First-principles data

Within HSEsol, Al1 Sc3 Te6 (space group R-3, no. 148) is found to have a calculated Eg^dir of 1.505 eV.

Ag3 Hf1 K1 Te4 (space group P-43m, no. 215) was studied in GGA-PBEsol, where its calculated Eg^dir equals 2.029 eV.